{"compound": "In2GeSiO7", "space_group": "C2/m", "system": "C2/m order with 100% unlike pairs", "method": "revPBE", "mean electron mass [electron masses]": 0.27}
{"compound": "Co2Ir", "space_group": "I4/mmm", "system": "external pressure of 10 GPa", "method": "PBEsol", "change in volume [%]": -3.349}
{"compound": "Y2Sc4GaN7", "space_group": "I4mm", "method": "PBEsol", "energy of formation [eV per atom]": -1.67}
{"compound": "In2GaAl3N6", "space_group": "Cm", "system": "biaxially strained by -2.4% in the (001) plane", "method": "PBE", "energy relative to the unstrained cell [meV/atom]": 14.15, "mean in-plane stress, positive in tension [GPa]": -7.693}
{"compound": "InI3", "space_group": "P21/c", "method": "r²SCAN+D3(BJ)", "shortest distance from In to its first shell of neighbours [Å]": 2.670, "longest distance from In to its first shell of neighbours [Å]": 2.863}
{"compound": "Hf3ZrS8", "space_group": "P-3m1", "method": "r²SCAN+rVV10", "energy of formation [eV per atom]": -1.88}
{"compound": "CsBiF4", "space_group": "R-3m", "method": "r2SCAN", "volume [Å³ per atom]": 19.8}
{"compound": "tetragonal BaTiO3", "space_group": "P4mm", "system": "-3% biaxial strain in the (100) plane", "method": "rigid-ion Morse (force field)", "remark": "doubtful", "lowest optical phonon at the zone centre (negative if imaginary) [cm⁻¹]": 191.2}
{"compound": "CoPtPdAg", "space_group": "Pmmm", "method": "LDA (VWN)", "net moment [μB per atom]": 0.65}
{"compound": "NbW3S8", "space_group": "Pmm2", "system": "biaxially strained by -1% in the (010) plane", "method": "GFN1-xTB (tight binding)", "computed band gap [eV]": 0.00}
{"compound": "Co2Pt3PdNi2", "space_group": "Pmm2", "system": "-3% biaxial strain parallel to (100), zero out-of-plane strain", "method": "optB88-vdW", "net moment [μB per atom]": 0.80}
{"compound": "Al2BN3", "system": "sheet", "method": "r2SCAN", "lowest optical phonon at the zone centre (negative if imaginary) [cm⁻¹]": 201.2}
{"compound": "Ti3VB4", "space_group": "Pm", "system": "+2% biaxial strain in the (001) plane", "method": "PET-MAD-S 1.6 (machine-learned potential)", "energy relative to the unstrained cell [meV/atom]": 10.05, "mean in-plane stress, positive in tension [GPa]": 7.812}
{"compound": "FeNi2Se4", "space_group": "Fd-3m", "method": "MACE-MPA-0 (machine-learned potential)", "volume [Å³ per atom]": 18.0}
{"compound": "LuAlTa2O8", "space_group": "P2", "method": "PBE", "energy of formation [eV per atom]": -3.07}
{"compound": "MgSiN2", "space_group": "P3m1", "method": "r2SCAN", "remark": "doubtful: it includes the strain energy of another functional's geometry", "energy of formation [eV per atom]": -0.96}